First-principles data

Formula & System & Functional & Remark & Co 2p3/2 chemical shift referenced to the substrate's own Co 2p3/2 line [eV] & Co 2p3/2 core-level shift excluding final-state screening, relative to the same line of the substrate [eV] & Co 2p3/2 core-level shift from the substrate line (final-state part only) [eV] \\
\hline
clean Co(0001) & surface Co atom (bonded to 9 Co, and to W of the adsorbate; 0.1 Å below the adsorbate-free surface's top heavy atom) beside the adsorbed product of the step WF6 → WF5* + F*, coverage 1.19 per nm² & r2SCAN ΔSCF on r2SCAN+rVV10 geometries & its lab check passed, but had no case like this; the product may have lower forms; about the mean of a spin-split line & 0.21 & -0.04 & 0.25 \\